Within LAK on r2SCAN geometries, a Zn atom (bonded to 4 O; 2.25 Å from the defect) at an O vacancy (charge +2; the missing O was bonded to 3 In and 1 Zn; nearest metals In at 2.1 Å, Zn at 2.2 Å, In at 2.4 Å, In at 2.9 Å and Ga at 3.0 Å) in glassy InGaZnO₄ (remark: such values missed their lab check; a learned potential made the glass) is found to have a ⁶⁷Zn quadrupole coupling C_Q (eQV_zz/h) of 24.4 MHz.
Within HSE06 on r2SCAN geometries, a Zn atom (bonded to 4 O and 1 H; to 4 O without the defect; 1.71 Å from the defect) at interstitial H (charge -1; as H on metal; nearest metals Zn at 1.7 Å, Zn at 1.7 Å, Zn at 2.5 Å, Zn at 2.7 Å and Zn at 2.8 Å) in a-InZnO (In:Zn = 1:3) (remark: such values missed their lab check; a learned potential made the glass; usually not the lowest form at this charge) is found to have a ⁶⁷Zn quadrupole coupling C_Q (eQV_zz/h) of 17.9 MHz.